Formula & Symmetry & Method & Result \\
\hline
tetragonal Ca$_{2}$Ni$_{3}$RuGe$_{4}$ & P$\bar{4}$m2 & r2SCAN meta-GGA & main component V$_{zz}$ of the EFG tensor at Ca -0.30 ×10²¹ V/m²; electric field gradient asymmetry η at the calcium nucleus 0.92; abs(C$_{Q}$) for Ca 0.300 MHz; position of the highest-frequency peak in the calcium NQR spectrum 0.058 MHz; main component V$_{zz}$ of the EFG tensor at Ru 0.76 ×10²¹ V/m²; electric field gradient asymmetry η at the ruthenium nucleus 0.00 \\
HoCo₂In & #51 & r2SCAN meta-GGA & ρ 9.25 g/cm^3 \\